Simulation summary

| Compound | Symmetry | System | Method | Result |
|---|---|---|---|---|
| BaAl2O(BO3)2 | Cm | no spin | r2SCAN | bulk elastic modulus 63 GPa |
| HfVRhAl intermetallic | F-43m | - | PBE | maximum magnetic moment on an individual atom 2.28 μB; magnetisation μ0M 0.54 T; E(lowest non-FM order) − E(FM) 69 meV per magnetic atom |